Simulation summary

formula & space group & case & method & remark & isotropic hyperfine coupling constant of ¹⁷⁷Hf [MHz] & ¹⁷⁷Hf anisotropic hyperfine parameter b (A∥ = a + 2b) [MHz] \\
\hline
monoclinic HfO$_{2}$ & #14 & Ti–N complex (TiHf–NO), charge +2, spin 1/2, on the O site with 3 Hf at a mean 2.08 Å, about C1 symmetry, nucleus: Hf with 7 O at 2.02 to 2.25 Å, 3.04 Å from the atom with the most spin & DD-PBE0 on HSE06 geometries & hardly checked against measurements for such a metal; the isotropic part lacks core polarization & 29.9 & 2.86 \\